{"formula": "Ga3In5As5Sb3", "sg": "Cm", "case": "neutral As-on-Ga antisite defect (As(Ga)) (site 2 of 3), pure-element reservoirs, 48-atom supercell", "xc": "HSE", "formation enthalpy [eV]": 1.58}
{"formula": "Ir2AuZn3", "sg": "Cmmm", "case": "neutral Zn-on-Ir antisite, 24-atom cell, from the pure elements", "xc": "PET-MAD-S 1.6 (machine-learned potential)", "formation enthalpy [eV]": 0.13}
{"formula": "InCuPd2Sc4", "sg": "R-3m", "case": "neutral Sc-on-Cu antisite defect (Sc(Cu)), pure-element reservoirs, 32-atom supercell", "xc": "PET-OMat-S (machine-learned potential)", "formation enthalpy [eV]": 1.47}
{"formula": "Al8Fe4Ca", "sg": "C2/m", "case": "neutral B interstitial defect (B(i)), pure-element reservoirs, 26-atom supercell", "xc": "HSE", "remark": "doubtful: it includes the strain energy of another functional's geometry", "formation enthalpy [eV]": 2.29}
{"formula": "RuMgAs", "sg": "Pnma", "case": "neutral native As interstitial (As(i)), pure-element reservoirs, 24-atom supercell", "xc": "r2SCAN+D3(BJ)-ATM", "formation enthalpy [eV]": 3.01}
{"formula": "Cd3SeTe2", "sg": "P2", "case": "neutral Se-on-Te antisite defect (Se(Te)) (site 1 of 3), pure-element reservoirs, 24-atom supercell", "xc": "GGA-PBEsol", "remark": "doubtful: it relaxed to a cell whose proportions differ from the given one's by over 8%", "formation enthalpy [eV]": -0.32}
{"formula": "PtLa3Si3", "sg": "P-1", "case": "neutral vacancy on the Si sublattice (V(Si)) (next to 2 Si), pure-element reservoirs, 28-atom supercell", "xc": "SG4", "remark": "doubtful: it includes the strain energy of another functional's geometry", "formation enthalpy [eV]": 2.62}
{"formula": "Al8PAs3Sb4", "sg": "C2", "case": "neutral F interstitial defect (F(i)), pure-element reservoirs, 32-atom supercell", "xc": "PET-MAD-S 1.6 (machine-learned potential)", "formation enthalpy [eV]": -3.26}
{"formula": "AgMo7", "sg": "P4/mmm", "case": "neutral B interstitial defect (B(i)), silver-rich, 32 atoms/cell", "xc": "PET-OMat-S (machine-learned potential)", "formation enthalpy [eV]": 0.72}
{"formula": "ScGeSbTe4", "sg": "P1", "case": "neutral Ge vacancy (site 2 of 2), 28-atom cell, from the pure elements", "xc": "r²SCAN", "remark": "doubtful: it includes the strain energy of another functional's geometry", "formation enthalpy [eV]": 0.34}
{"formula": "Nb5TiC3", "sg": "R3", "case": "neutral vacancy on the Nb sublattice (V(Nb)) (site 3 of 3), pure-element reservoirs, 36-atom supercell", "xc": "GGA-PBEsol", "formation enthalpy [eV]": 5.10}
{"formula": "Ga8PAs4Sb3", "sg": "Cm", "case": "neutral vacancy on the Sb sublattice (V(Sb)) (site 3 of 3), pure-element reservoirs, 32-atom supercell", "xc": "optPBE-vdW", "remark": "doubtful: it includes the strain energy of another functional's geometry", "formation enthalpy [eV]": 1.78}